Simulation summary

- reaction Ru(Me-amd)(CO)2* → Ru(CO)2* + Me-amd* on Ru(0001), Me-amd: N,N'-dimethylacetamidinate: harmonic transition-state theory on optB88-vdW//rev-vdW-DF2 (remark: the same calculation in rev-vdW-DF2 missed its lab check on barriers; DFT didn't follow the whole path) log10 kf(200 °C) in s⁻¹ 2.6, log10 kf(300 °C) in s⁻¹ 4.7, log10 kf(400 °C) in s⁻¹ 6.1, log₁₀(k_−1/s⁻¹), reverse step, per site with θ = 1 for each reacting adsorbate, T = 300 °C 4.7
- elementary step SiICH3* + * → CH3* + SiI* on Si-terminated TiSi2(111) in the C54 phase: harmonic transition-state theory on RPBE//rev-vdW-DF2 log10 kf(200 °C) in s⁻¹ 0.1, log10 kf(300 °C) in s⁻¹ 2.4, log10 kf(400 °C) in s⁻¹ 4.1, log₁₀(k_−1/s⁻¹), reverse step, per site with θ = 1 for each reacting adsorbate, T = 300 °C 6.8